- acid-hydrolytic rupture of the Si–N linkage of Si(NHSiH3)2(OH)-NHSiH3 (a molecular model of silicon nitride) by H3O⁺ in aqueous media, 3 extra explicit H2O, [etchant] = 1 M, associative pathway: ωB97M-V/SMD//B3LYP-D4 (remark: this method missed its lab check) electronic energy of the reactant complex relative to the separated reactants -47.2 kJ/mol, electronic energy of the first transition state relative to the separated reactants (Si-O forms) -30.0 kJ/mol, electronic energy of the intermediate relative to the separated reactants (adduct) -48.8 kJ/mol, electronic energy of the second transition state relative to the separated reactants (Si-N breaks) -27.7 kJ/mol, electronic energy of the product complex relative to the separated reactants -99.2 kJ/mol
- HF2⁻ attack on a Si(OH)3-OSiH3 cluster representing SiO2 with Si–O bond rupture in aqueous medium, 4 extra explicit H2O, [etchant] = 1 M, associative pathway: ωB97M-V/SMD//B3LYP-D4 (remark: this method missed its lab check) electronic energy of the reactant complex relative to the separated reactants -55.3 kJ/mol, electronic energy of the first transition state relative to the separated reactants (Si-F forms and H transfer) -28.3 kJ/mol, electronic energy of the intermediate relative to the separated reactants (adduct) -48.8 kJ/mol, electronic energy of the second transition state relative to the separated reactants (Si-O breaks and H transfer) -19.9 kJ/mol, electronic energy of the product complex relative to the separated reactants -62.8 kJ/mol
- the aqueous cleavage of the Y-O bond of Y(OH)2(H2O)-OY(OH)2(H2O) (a cluster model of Y2O3) by F⁻, 3 further explicit waters, etchant at 1 mol/L, a path on which the metal first binds the new group: ωB97M-V/SMD//B3LYP-D4 (remark: this method missed its lab check; includes the metal's uptake of water; the metal may hold too few waters; forms with a further bridge, which can be much lower, were left out) electronic energy of the reactant complex relative to the separated reactants -148.7 kJ/mol, electronic energy of the first transition state relative to the separated reactants (Y-F forms) -114.9 kJ/mol, electronic energy of the intermediate relative to the separated reactants (with the bond whole and a new group other than water on the metal) -162.9 kJ/mol, electronic energy of the second transition state relative to the separated reactants (Y-O breaks) -119.3 kJ/mol, electronic energy of the product complex relative to the separated reactants -118.9 kJ/mol
- Ge–H bond scission by OH⁻(aq) in the Ge(GeH3)(OH)2-H cluster model of germanium, 3 extra explicit H2O, [etchant] = 1 M, associative pathway: ωB97M-V/SMD//B3LYP-D4 (remark: this method missed its lab check) electronic energy of the reactant complex relative to the separated reactants -52.8 kJ/mol, electronic energy of the first transition state relative to the separated reactants (Ge-O forms) -30.4 kJ/mol, electronic energy of the first intermediate relative to the separated reactants (adduct) -50.5 kJ/mol, electronic energy of the second transition state relative to the separated reactants (Ge-H breaks) 29.9 kJ/mol, electronic energy of the second intermediate relative to the separated reactants (with the bond broken and a new group on the center) 13.3 kJ/mol, electronic energy of the third transition state relative to the separated reactants (2 H transfers) 46.5 kJ/mol
- the aqueous oxidation of the Si-Ge bond of Si(GeH3)2(OH)-GeH3 (a cluster model of SiGe) by HO2⁻, 3 further explicit waters, etchant at 1 mol/L, multistep oxidation: ωB97M-V/SMD//B3LYP-D4 (remark: this method missed its lab check) electronic energy of the reactant complex relative to the separated reactants -74.5 kJ/mol, electronic energy of the first transition state relative to the separated reactants (Si-O forms) -43.6 kJ/mol, electronic energy of the intermediate relative to the separated reactants (adduct) -64.4 kJ/mol, electronic energy of the second transition state relative to the separated reactants (Ge-O forms, Si-Ge breaks, O-O breaks and H transfer) -44.8 kJ/mol, electronic energy of the product complex relative to the separated reactants -515.6 kJ/mol
- acidic Si-O hydrolysis of Si(OH)3-OGa(OH)2(H2O) (Ga silicate cluster) with H3O⁺(aq), 3 extra explicit H2O, [etchant] = 1 M, associative pathway: ωB97M-V/SMD//B3LYP-D4 (remark: this method missed its lab check; includes the metal's uptake of water; the metal may hold too few waters; forms with a further bridge, which can be much lower, were left out) electronic energy of the reactant complex relative to the separated reactants -102.4 kJ/mol, electronic energy of the first transition state relative to the separated reactants (Si-O forms) -33.4 kJ/mol, electronic energy of the first intermediate relative to the separated reactants (adduct) -36.2 kJ/mol, electronic energy of the second transition state relative to the separated reactants (H transfer) -35.2 kJ/mol, electronic energy of the second intermediate relative to the separated reactants (adduct) -58.3 kJ/mol, electronic energy of the third transition state relative to the separated reactants (Si-O breaks) -51.2 kJ/mol
- aqueous-phase scission of the germanium–tin bond in GeH2(OH)-SnH3 (a molecular model for GeSn) by the F⁻ ion, 3 additional explicit water molecules, 1 M etchant, direct pathway without adduct formation: ωB97M-V/SMD//B3LYP-D4 (remark: this method missed its lab check) electronic energy of the reactant complex relative to the separated reactants -41.8 kJ/mol, electronic energy of the first transition state relative to the separated reactants (Ge-F forms and Ge-Sn breaks) 49.4 kJ/mol, electronic energy of the intermediate relative to the separated reactants (with the bond broken and a new group on the center) 15.8 kJ/mol, electronic energy of the second transition state relative to the separated reactants (Ge-O forms and H transfer) 73.9 kJ/mol, electronic energy of the product complex relative to the separated reactants -8.4 kJ/mol
- the aqueous cleavage of the Si-Ge bond of SiH(GeH3)F-GeH3 (a cluster model of SiGe) by HF, 3 further explicit waters, etchant at 1 mol/L, associative path: ωB97M-V/SMD//B3LYP-D4 (remark: this method missed its lab check) electronic energy of the reactant complex relative to the separated reactants -27.9 kJ/mol, electronic energy of the first transition state relative to the separated reactants (Si-F forms and H transfer) -19.4 kJ/mol, electronic energy of the first intermediate relative to the separated reactants (adduct) -29.3 kJ/mol, electronic energy of the second transition state relative to the separated reactants (Si-Ge breaks) 20.2 kJ/mol, electronic energy of the second intermediate relative to the separated reactants (with the bond broken and a new group on the center) 13.9 kJ/mol, electronic energy of the third transition state relative to the separated reactants (H transfer) 27.7 kJ/mol
- reaction in which water breaks the Si-F bond of aqueous Si(OH)3-F, associative mechanism, in pure water, 3 extra water molecules treated explicitly: ωB97M-V/SMD//B3LYP-D4 (remark: this method missed its lab check) electronic energy of the reactant complex relative to the separated reactants -42.4 kJ/mol, electronic energy of the first transition state relative to the separated reactants (Si-O forms and 2 H transfers) 7.4 kJ/mol, electronic energy of the intermediate relative to the separated reactants (adduct) -15.7 kJ/mol, electronic energy of the second transition state relative to the separated reactants (Si-F breaks) 16.9 kJ/mol, electronic energy of the product complex relative to the separated reactants -15.8 kJ/mol
- aqueous-phase reaction of OH⁻ with Si(SiH3)2(OH)-SiH3 (Si cluster model) that breaks the Si-Si bond, 1 further explicit water, etchant at 1 mol/L, associative path: ωB97M-V/SMD//B3LYP-D4 (remark: this method missed its lab check; with so few waters the separated reactants lie too high, so the etchant seems too reactive) electronic energy of the reactant complex relative to the separated reactants -82.7 kJ/mol, electronic energy of the first transition state relative to the separated reactants (Si-O forms and H transfer) -34.2 kJ/mol, electronic energy of the first intermediate relative to the separated reactants (adduct) -73.0 kJ/mol, electronic energy of the second transition state relative to the separated reactants (Si-Si breaks) -52.6 kJ/mol, electronic energy of the second intermediate relative to the separated reactants (with the bond broken and a new group on the center) -77.3 kJ/mol, electronic energy of the third transition state relative to the separated reactants (H transfer) -55.6 kJ/mol
- the aqueous cleavage of the Si-O bond of Si(OH)3-OC2H5 (a cluster model of deposited SiO2) by F⁻, 3 further explicit waters, etchant at 1 mol/L, associative path: ωB97M-V/SMD//B3LYP-D4 (remark: this method missed its lab check) electronic energy of the reactant complex relative to the separated reactants -62.8 kJ/mol, electronic energy of the first transition state relative to the separated reactants (Si-F forms) -41.5 kJ/mol, electronic energy of the intermediate relative to the separated reactants (adduct) -59.3 kJ/mol, electronic energy of the second transition state relative to the separated reactants (Si-O breaks and 2 H transfers) -3.9 kJ/mol, electronic energy of the product complex relative to the separated reactants -49.1 kJ/mol
- aqueous-phase scission of the Si-O linkage by HF with H3O⁺ in the Si(OSiH3)2(CH3)-OSiH3 cluster representing a low-κ organosilicate dielectric, 3 extra explicit H2O, [preassociated etchant] = 1 M, direct route, no adduct: ωB97M-V/SMD//B3LYP-D4 (remark: this method missed its lab check) electronic energy of the reactant complex relative to the separated reactants -31.6 kJ/mol, electronic energy of the transition state relative to the separated reactants (Si-F forms, Si-O breaks and 3 H transfers) 9.2 kJ/mol, electronic energy of the product complex relative to the separated reactants -51.9 kJ/mol